DFT results

Q: What does ωB97X-D3(BJ) give for HfH₃F + AlH₃ → HfH₄ + AlH₂F (gas-phase ligand exchange)?
A: The Hf–F bond distance (reacting bond, first reactant) is 1.89 Å, the Hf–F Mayer bond order in the first reactant (reacting bond) is 1.04, the Hirshfeld atomic charge on hafnium in reactant 1 is 0.81 e, the second reactant's reacting Al–H bond length is 1.59 Å, the MBO(Al–H) for the reacting bond in the second reactant is 0.95 and the Al Hirshfeld charge (reactant 2) is 0.49 e.